Ba2 Gd1 O6 Ta1 in Fm-3m, #225; DFT-r2SCAN; site moments (Gd): 6.83 μB
As2 Sn1 Te4 in Cmcm, #63; r²SCAN+rVV10; interband ε2 (3 eV): 17; interband ε2 (5 eV): 4.0
Mg2 Pt3 Sc3 in P6$_{3}$/mcm, #193; DFT-r2SCAN; reflectance (450 nm): 44 %; reflectance (550 nm): 54 %; reflectance (633 nm): 60 %; reflectance (650 nm): 61 %
K1 Nd1 O12 P4 in P2$_{1}$, #4; DFT-r2SCAN; electron density of states mass: 0.58 m_e; effective density of conduction states at 300 K: 1.1e+19 per cm³; distance to the next conduction band: 0.38 eV; hole mass: 6.0 m_e; hole density of states mass: 8.9 m_e; effective density of valence states at 300 K: 6.7e+20 per cm³
C7H13CoN12 in P-1; r²SCAN+rVV10; electrons per atom (filled shells, H 1s): 0.6; band centre from the valence band top (filled shells, H 1s): -6.51 eV
ordered CuGaTe$_{1.5}$S$_{0.5}$ in C2, #5; r²SCAN+rVV10; quadrupole coupling size (Ga): 3.50 MHz; highest NQR line (Ga): 1.96 MHz; field gradient Vzz (S): -6.78 ×10²¹ V/m²; field gradient's asymmetry (S): 0.90; quadrupole coupling size (S): 11.4 MHz; highest NQR line (S): 6.41 MHz
Zr3CoNiRhAl3 in P-6; DFT-r2SCAN; electrons per atom (filled shells, Rh 4d): 8.3; band centre from the Fermi level (filled shells, Rh 4d): -3.01 eV; electrons per atom (filled shells, Al 3p): 2.4; band centre from the Fermi level (filled shells, Al 3p): -2.88 eV
ScMg2Au4Zn in R-3m; DFT-r2SCAN; reflectance (450 nm): 64 %; reflectance (550 nm): 65 %; reflectance (633 nm): 69 %; reflectance (650 nm): 70 %
Mn1 Np1 O8 Sc2 in Cmmm, #65; r²SCAN+U; mean Bader charge (Mn): 2.05 e; mean Bader charge (Sc): 2.12 e; mean Bader charge (Np): 2.86 e; mean Bader charge (O): -1.15 e
Au1 La1 N1 in P4/nmm, #129; DFT-r2SCAN; volume: 18.4 Å³ per atom
LiTl2PaS4 in P2/m; DFT-HSE06; theoretical least direct gap: 2.39 eV; theoretical band gap with spin-orbit coupling: 1.58 eV; theoretical least direct gap with spin-orbit coupling: 2.10 eV
C$_{2}$H$_{5}$FeN$_{2}$O$_{2}$S in P2$_{1}$/c, #14; r²SCAN+rVV10; electrons per atom (filled shells, N 2p): 2.9; band centre from the valence band top (filled shells, N 2p): -6.53 eV; electrons per atom (filled shells, H 1s): 0.7; band centre from the valence band top (filled shells, H 1s): -5.30 eV; electrons per atom (filled shells, S 3p): 4.2; band centre from the valence band top (filled shells, S 3p): -3.18 eV
ordered MgW$_{0.5}$Mo$_{0.5}$O$_{3}$ in P1, #1; r²SCAN+U; nearest neighbours (W–O): 1.89 Å; nearest neighbours (Mg–O): 1.99 Å; nearest neighbours (Mo–O): 2.10 Å
Cu3 Se4 Zr1 in Amm2, #38; DFT-r2SCAN; interband ε2 (0.5 eV): 18; interband ε2 (0.75 eV): 6.0; interband ε2 (1 eV): 4.4; interband ε2 (1.25 eV): 3.5; interband ε2 (1.5 eV): 3.3; interband ε2 (2 eV): 12
Ba2 Cu1 Li1 P2 in P-6m2, #187; DFT-r2SCAN; electron density of states mass: 1.3 m_e; effective density of conduction states at 300 K: 3.6e+19 per cm³; distance to the next conduction band: 0.08 eV; hole mass: 0.39 m_e; hole density of states mass: 0.74 m_e; effective density of valence states at 300 K: 1.6e+19 per cm³
ordered TiNi$_{2}$Ga$_{0.5}$Al$_{0.5}$ in P-3m1, #164; DFT-r2SCAN; states at the Fermi level: 0.66 per eV per atom